First-principles data

According to vdW-DF2, orthorhombic N3Br in Pmc21 has a formation enthalpy of 0.9 eV atom⁻¹.

At the r2SCAN level, NaAlB2O5 in P1 shows an electronic part of the relative permittivity (ε_el) of 2.49.

At the HSE06 level, tetragonal K2AgAuH6 in I4/mmm shows a formation enthalpy of -0.1 eV atom⁻¹.

At the r2SCAN level, delafossite CuInO2 in R-3m shows a r2SCAN high-frequency relative permittivity of 4.99.